* AlFeMnNb [#216], Ta_Nb, substitution level 1/8: mBEEF (remark: doubtful: it includes the strain energy of another functional's geometry) substitutional energy 0.09 eV
* AsMnS4, V_Mn[0] in a sheet, supercell of 36 atoms: DFT (PBEsol) workfunction 6.02 eV
* Ag2F8Sb [#12], (1 0 0) surface, t_film = 10.0 Å: PBEsol+D3(BJ) workfunction 6.93 eV
* Sc2O2ClBr [Pmm2], sheet, 3 layers: N12 (remark: doubtful) IP 7.36 eV